crystal & symmetry & method & mean phonon frequency ⟨ω⟩ for Cu atoms [1/cm] & mean phonon frequency ⟨ω⟩ for Sc atoms [1/cm] & mean phonon frequency ⟨ω⟩ for Te atoms [1/cm] \\
\hline
CuScTe$_{2}$ & R3m & r²SCAN+rVV10 & 130 & 183 & 110 \\